First-principles data

According to GGA-PBEsol, Fe₃Co₃Pt₂Ni₂ in Pm, no. 6 has a cell parameter a of 6.397 Å, a lattice parameter b of 2.731 Å, a cell parameter along the c axis of 6.791 Å, a D_calc of 11.96 g/cm^3, a ⟨dNN⟩ of 2.439 Å and a lattice parameter β (conventional cell) of 94.81 degrees.